Calculated properties

crystal, system, theory, remark, mean cation Bader charge Q_B in cation layer 1 from the positively polarised surface [e], mean cation Bader charge Q_B in cation layer 2 from the positively polarised surface [e], mean cation Bader charge Q_B in cation layer 3 from the positively polarised surface [e], mean cation Bader charge Q_B in cation layer 4 from the positively polarised surface [e], mean cation Bader charge Q_B in cation layer 5 from the positively polarised surface [e]
freestanding nanosheet of polar Pmn2_1-phase HfO2 with (011) faces and 5 cation layers, "indexed on a 3.4 × 5.1 × 3.8 Å cell, at -3% biaxial strain, bare, faces named by its polarization as cut", r2SCAN+rVV10, "not checked against measurements; the film left that phase as it relaxed, and what it became depends on the search", 2.62, 2.65, 2.64, 2.65, 2.62